DFT results

bixbyite indium oxide, oxygen self-interstitial complexed with molybdenum incorporated on the indium sublattice ($\mathrm{O_{i}}$–$\mathrm{Mo_{In}}$), charge 0, spin 1/2, on the In site with 6 O at a mean 2.19 Å, about C1 symmetry, nucleus: In with 6 O at 2.12 to 2.22 Å, 3.66 Å from the atom with the most spin by PBEsol on HSE06 geometries -> ¹¹⁵In nuclear quadrupole coupling constant 222 MHz, spin density integrated over the atom's Voronoi cell 0.004 electrons